{"compound": "atomic N adsorbed on bare InAs(110)", "system": "coverage 0.64 per nm²", "method": "r2SCAN+rVV10", "remark": "a bond of the surface opens", "shortest bond from adsorbate N to surface In [Å]": 2.10, "shortest bond from adsorbate N to surface As [Å]": 1.82}
{"compound": "reaction CH4* → CH3* + H* on Si-terminated C54-TiSi2(111) precovered with 10.3 CH3 per nm²", "system": "in-plane cell area 1.36 nm²", "method": "RPBE//rev-vdW-DF2", "remark": "the layer has a lower arrangement that the search missed; the barrier may be too high, as the path starts above the reactants' lowest state; the surface itself rearranges; counts from the reactant's rearranged layer; the top may be too high, as its layer is in a higher form than the reactant's; may include a further rebuilding of the surface", "E_TS relative to the gas-phase reactant [eV]": 3.96, "change in transition-state energy from the clean surface, with both energies relative to the gas [eV]": 2.19}
{"compound": "the reaction SiF2I2* → SiF2I* + I* on Mo/Si-terminated tetragonal MoSi2(110)", "method": "harmonic transition-state theory on RPBE//rev-vdW-DF2", "log₁₀ of the forward rate constant k_f (s⁻¹) at 200 °C": 12.7, "log₁₀ of the forward rate constant k_f (s⁻¹) at 300 °C": 12.7, "log₁₀ of the forward rate constant k_f (s⁻¹) at 400 °C": 12.6, "log₁₀(k_−1/s⁻¹), reverse step, per site with θ = 1 for each reacting adsorbate, T = 300 °C": 2.1, "log10 of the reactive sticking probability at 300 °C": 0.0}
{"compound": "aqueous-phase HCl attack cleaving the Ge–N linkage of the GeF3-NH2 cluster representing an oxidized germanium nitride surface", "system": "3 additional explicit water molecules, 1 M preassociated etchant, associative pathway", "method": "r2SCAN-D4/SMD//B3LYP-D4", "remark": "this method missed its lab check; no saddle was found, so a constrained structure stands in for it", "G_rel of the 1st TS (forming Ge–Cl bond, 25 °C, zero at separated reactants) [kJ/mol]": 29.7}
{"compound": "3C-SiC", "system": "point defect Zn_Si, 3C polytype, charge +1, spin 3/2, about Td symmetry, nucleus: C with 4 Si at 1.88 to 1.89 Å, 6.02 Å from the atom with the most spin, mean of 12 alike", "method": "PBEsol on HSE06 geometries", "¹³C Fermi contact term a [MHz]": 0.29, "¹³C anisotropic hyperfine parameter b (A∥ = a + 2b) [MHz]": 0.53, "N↑ − N↓ in the atom's Voronoi cell [electrons]": 0.015}
{"compound": "hexagonal ZnO (P63mc) with Mo substituting for 6.25% of the Zn atoms (2.6×10²¹ cm⁻³)", "system": "periodic charge-neutral dopants, lattice of the undoped crystal from r2SCAN, site point group m, no spin-orbit coupling", "method": "r²SCAN", "remark": "not checked against measurements; another form is close in energy, and other methods may prefer it", "E_F − E_CBM of the pure host at equal electron concentration with a homogeneous compensating background charge [eV]": 1.785}
{"compound": "ligand-exchange equilibrium [Pt(C2H7NO)(H2O)2]²⁺ + C2H7NO ⇌ [Pt(C2H7NO)2]²⁺ + 2 H2O in water", "system": "ligand, in any protonation state: ethanolamine", "method": "r2SCAN-D4/SMD//B3LYP-D4 with 12 explicit outer waters", "remark": "the same calculation in ωB97M-V/SMD missed its lab check; the method's mean absolute error on like measurements is 2.9 log units", "base-10 logarithm of the binding constant K at 25 °C": 10.4}
{"compound": "amorphous-phase GeS2", "system": "reaction Ge-S + H2S → Ge-SH + H-S of one molecule with one Ge-S bond, scission of a representative 2.22 Å bond, with 4 S around the attacked germanium and 2 Ge subtending 106° at the leaving sulfur", "method": "r2SCAN+rVV10", "remark": "a learned potential made the glass", "change in zero-point energy on forming the prereaction complex from the gas-phase molecule and the empty glass [eV]": 0.07, "transition-state ΔZPE with respect to the free molecule and the bare glass [eV]": -0.03, "ΔZPE of reaction (vs. free molecule + bare glass) [eV]": 0.07}
{"compound": "fluorinated α-Al2O3(0001) with 15.3 bridging F per nm²", "system": "recoil ejection of AlF3 from the surface, 6.572 eV outward normal kick, whole AlF3 moiety with shared ligands, anchored by 3 Al-O and 3 F-Al bonds, Al 0.84 Å below the highest atom, 1.37 nm² cell, 0 K, 1 trajectory", "method": "r2SCAN molecular dynamics", "remark": "may be off, as the trajectory didn't conserve energy well", "peak restoring force on the AlF3 group [eV/Å]": 6.98, "vertical displacement of AlF3 at maximum force [Å]": 0.450, "emission angle θ with respect to the surface normal as the AlF3 comes clear [deg]": 1, "lateral center-of-mass kinetic energy of AlF3 upon detachment from the surface [eV]": 0.00, "internal kinetic energy of AlF3 at the moment of escape [eV]": 0.57, "kinetic energy of the substrate when the AlF3 group clears the surface [eV]": 0.79}
{"compound": "amorphous InGaZnO_x (In/Ga/Zn molar ratio 1/3/6)", "system": "O atom (bonded to 1 In, 1 Ga and 1 Zn; 2.76 Å from the defect) at an O vacancy holding one H (charge +1; as H on metal; the missing O was bonded to 1 In, 1 Ga and 2 Zn; nearest metals Zn at 1.9 Å, Zn at 2.0 Å, Ga at 2.4 Å, In at 2.4 Å and Zn at 2.9 Å)", "method": "r²SCAN", "remark": "not checked against measurements; a learned potential made the glass; without the cell's charged background, about 0.2 eV higher per unit of positive charge; with the core hole its sign may differ", "initial-state contribution to the O 1s binding energy shift from the average over O atoms in the defect-free film [eV]": 0.06, "initial-state oxygen 1s core-electron binding energy minus that of the same atom without the defect [eV]": 0.39}
{"compound": "AlOs", "space_group": "Pm-3m, cubic", "system": "Co diffusion by exchange with a vacancy, replacing osmium, with an osmium-site vacancy as its partner", "method": "PBEsol on r2SCAN geometries", "remark": "the same calculation in r2SCAN missed its lab check; an upper bound", "diffusion activation energy at constant vacancy concentration [eV]": 2.88}
{"compound": "Si0.5Ge0.5(100) with each dimer bearing OH at its Si end and H at its Ge end, on alternating sides from dimer to dimer along the row", "system": "those unreacted Ge-H bonds that were held in place (2 per cell) around the step O-H* + SiMe3(NMe2) → O-SiMe3* + HNMe2, in-plane cell area of 1.2 nm²", "method": "finite-field PBEsol", "remark": "not checked against measurements; one random arrangement of the alloy; each bond is taken as a local mode", "total integrated IR intensity of their stretching bands before the step (out-of-plane polarization) [km/mol]": 54}
{"compound": "CO2 adsorbed on Al-terminated NiAl(100)", "method": "RPBE//rev-vdW-DF2", "remark": "the same calculation in rev-vdW-DF2 missed its lab check on binding energies", "Gibbs adsorption energy within the harmonic approximation at 200 °C and 10 Pa [eV]": -0.12, "Gibbs adsorption energy within the harmonic approximation at 300 °C and 10 Pa [eV]": 0.13, "Gibbs adsorption energy within the harmonic approximation at 400 °C and 10 Pa [eV]": 0.38}
{"compound": "pristine Al(111)", "system": "band of the C-C stretch of CH3 bonded to C (mixed with the wag of CH2 bonded to C and Ru; rock of CH2 bonded to C and Ru; the higher in wavenumber of 2 such; one mode per cell) at the reacting site after the step Ru(dmbd)(CO)3 → Ru(dmbd)(CO)2* + CO* (dmbd = 2,3-dimethylbutadiene), in-plane cell area of 1.1 nm²", "method": "r2SCAN+rVV10", "remark": "such values missed their lab check in r2SCAN+rVV10; the product may have lower forms", "harmonic frequency [cm⁻¹]": 914}
{"compound": "Al7BN8", "space_group": "Cm, monoclinic", "system": "point defect Ba_B, atomically ordered alloy, each species in equilibrium with its pure elemental phase", "method": "HSE06", "remark": "not converged with the cell's size; not checked against measurements", "formation energy with the Fermi level at midgap [eV]": 1.84, "most stable charge state with the Fermi level at midgap [e]": -1, "formation energy in the 0 charge state with the Fermi level at the valence band maximum [eV]": 3.56, "formation energy in the -1 charge state with the Fermi level at the valence band maximum [eV]": 4.37}
{"compound": "amorphous InGaZnO_x (In/Ga/Zn molar ratio 2/3/1)", "system": "Ga atom (bonded to 5 O; 3.06 Å from the defect) at an O vacancy holding two H (charge 0; as two H on metals; the missing O was bonded to 1 In and 2 Ga; nearest metals In at 1.9 Å, Ga at 2.0 Å, Ga at 2.5 Å, Ga at 3.2 Å and Ga at 3.6 Å)", "method": "HSE06 on r2SCAN geometries", "remark": "such values missed their lab check; a learned potential made the glass; includes a lasting rearrangement of the glass", "⁷¹Ga quadrupole coupling constant (C_Q) [MHz]": 11.3}